First-principles data

crystal	space group	case	theory	adsorption energy of atomic hydrogen on a surface anion [eV]
PrTa₃O₉	P2₁/m	(102̄) surface	DFT-r2SCAN	0.77
ZrSnO₄	Cmmm	(100) surface	DFT-r2SCAN	-0.70
FeVMoO₇	P1̄	(010) surface	r2SCAN+U	-0.56
orthorhombic vanadium pentoxide	Pmmn	(001) surface	r2SCAN+U	-0.64
scandium vanadate	P2/c	(010) surface, on: anion	r2SCAN+U	-0.73
Ba₂VSi₂O₈	P4bm	(100) surface, on: anion	DFT-r2SCAN	-0.44
Sc2MoO6	P42/mnm	(110) surface	DFT-r2SCAN	-0.49
gadolinium molybdate	P4̄2₁m	(001) surface	r2SCAN+U	0.15
nickel pyrovanadate	P2₁/c	(101̄) surface, on: anion	r2SCAN+U	-0.52
yttrium orthoaluminate	Pnma	(121) surface	DFT-r2SCAN	0.90
Li₄Cr₃Ti₃Nb₂O₁₆	Cm	(010) surface	r2SCAN+U	0.37
Ca3WO6	R-3	(01-12) surface, on: anion	r2SCAN+U	-0.01
FeScO₃	Pnma	(100) surface, on: anion	DFT-r2SCAN	-0.59
YMoO₃	Pnma	(010) surface, on: anion	r2SCAN+U	-0.10
ScV₂O₆	Cm	(010) surface, on: anion, u: V 0	r2SCAN+U with 0 eV on V	-0.66
V₂SiO₄	Fd3̄m	(100) surface	r2SCAN+U	-0.56